We ran GGA-PBEsol on a neutral Ni vacancy defect (site 2 of 7) in orthorhombic Pt-Ni-Cu compound PtNi14Cu in Amm2, #38 (48-atom cell) (remark: doubtful) and found that its total magnetic moment per cell is 25.92 μB.